Calculated properties

HSE06 predicts that an O vacancy near the interface of SiO2 on GaN(1-100) (0.7 Å into the amorphous SiO2 from interface 1, at a site bonded to 1 Ga + 1 Si) (remark: one site in one model; shallow levels aren't counted) has a stable charge state at the VBM of GaN of 2 e and a thermodynamically stable charge state at E_F = E_CBM in GaN of 0.00 e. HISS gives F on N's site with added H near the interface of Al2O3 on GaN(0001) (4.7 Å into the GaN from interface 1, the Ga face, (0001), of GaN against Al2O3) (remark: one site in one model; shallow levels aren't counted; its depth differs with its charge) a stable charge state at the VBM of GaN of 3 e and a thermodynamically stable charge state at E_F = E_CBM in GaN of 1 e. r2SCAN predicts that an N dangling bond (backed by two Si) near the interface of Si3N4 on GaN(1-100) (3.4 Å into the amorphous Si3N4 from interface 2) (remark: one site in one model; shallow levels aren't counted) has a stable charge state at the VBM of GaN of 1 e and a thermodynamically stable charge state at E_F = E_CBM in GaN of -1 e. HSE06 gives a Ga vacancy with added 3 H near the interface of pseudomorphic Al0.25Ga0.75N on GaN(0001) (4.2 Å into the Al0.25Ga0.75N from interface 1, the Ga face, (0001), of GaN against Al0.25Ga0.75N) (remark: one site in one model; shallow levels aren't counted) a stable charge state at the VBM of GaN of 1 e and a thermodynamically stable charge state at E_F = E_CBM in GaN of 0.00 e. TASK predicts that a V_N–2F complex near the HfO2/GaN(0001) interface (1.5 Å from the HfO2/Ga-face GaN(0001) interface (interface 1), on the GaN side) (remark: one site in one model; shallow levels aren't counted; includes a wider rearrangement of the stack) has a stable charge state at the VBM of GaN of 1 e and a thermodynamically stable charge state at E_F = E_CBM in GaN of -1 e. HISS gives a Ga vacancy near the interface of pseudomorphic Al0.5Ga0.5N on GaN(0001) (1.6 Å into the GaN from interface 2, the N face, (000-1), of GaN against Al0.5Ga0.5N, at a site bonded to 4 N) (remark: one site in one model; shallow levels aren't counted; the defect moves or rebonds away from this site; a broken-symmetry spin state) a stable charge state at the VBM of GaN of 4 e and a thermodynamically stable charge state at E_F = E_CBM in GaN of -3 e.